Computed values

cubic H6OsSr2 (Fm-3m) was studied in r²SCAN, where its formation energy from the elements equals -0.69 eV/atom.

Within r2SCAN+rVV10, ZnB2C8N8 (P-3m1) is found to have a formation energy from the elements of 0.21 eV/atom.